crystal & case & method & remark & In 3d5/2 binding energy (referenced to the vacuum level of the adsorbate-free surface, calibrated to one measured line) [eV] \\
\hline
bare amorphous InGaZnO4 & surface In atom (bonded to 3 O, and to C of the adsorbate; 0.5 Å below the adsorbate-free surface's top heavy atom) beside reacted MgCp2 (split into C5H5Mg (on O and Zn) and C5H5 (on In)), coverage 0.86 per nm² & PBEsol ΔSCF on r2SCAN+rVV10 geometries & its lab check passed, but had no case like this; one small patch, and a learned potential made the glass; its calibration, in a metal, may not carry over; other products may be lower & 450.13 \\
hydroxylated bixbyite In$_2$O$_3$(111) surface with 3.4 bridging OH groups per nm² & surface In atom (bonded to 5 O; 1.5 Å below the adsorbate-free surface's top heavy atom) beside the adsorbed product of the step O-H* + Hf(NMe2)4 → O-Hf(NMe2)3* + HNMe2, coverage 0.56 per nm² & PBEsol ΔSCF on r2SCAN+rVV10 geometries & its lab check passed, but had no case like this; its calibration, in a metal, may not carry over; the product may have lower forms; less sure, as electrons probably drifted into a level that the hole pulls down & 448.66 \\
bare InP(110) & surface In atom (bonded to 3 P, and to Cl of the adsorbate; 0.4 Å below the adsorbate-free surface's top heavy atom; one of 2 alike) beside intact adsorbed HfCl4, coverage 0.68 per nm² & HSE06 ΔSCF on r2SCAN+rVV10 geometries & its lab check passed, but had no case like this; its calibration, in a metal, may not carry over & 449.25 \\
non-crystalline SiO$_2$ carrying 4.1 OH per nm² of surface & In atom (in CH3In; bonded to C, and to 2 O of the surface) of the adsorbed product of the step O-H* + O-InMe2* → (O)2InMe* + CH4 (earlier: InMe3 binds at O-H and loses Me as CH4), coverage 0.69 per nm² & r2SCAN ΔSCF on r2SCAN+rVV10 geometries & its lab check passed, but had no case like this; one small patch, and a learned potential made the glass; the surface is metastable, as it has a lower form; its calibration, in a metal, may not carry over; the product may have lower forms & 451.77 \\